SiO2 in P-1 / r²SCAN / lattice parameter along the a axis 4.859 Å / b-axis lattice constant 7.318 Å / unit-cell edge length c 7.350 Å
InSb in P3m1, Re atom occupying an In lattice site, site fraction 1/18 / r²SCAN / lattice parameter along the a axis 4.602 Å / unit-cell edge length c 7.584 Å / average distance from the dopant site to its 4 nearest neighbors 2.591 Å / volumetric strain based on volume per atom -1.204 %
Sc8C2N3 in C2/m / r²SCAN / lattice parameter along the a axis 11.29 Å / b-axis lattice constant 6.529 Å / unit-cell edge length c 5.633 Å
SrLa2SnO6 in P21/c / r²SCAN / lattice parameter along the a axis 9.192 Å / b-axis lattice constant 5.665 Å / unit-cell edge length c 6.019 Å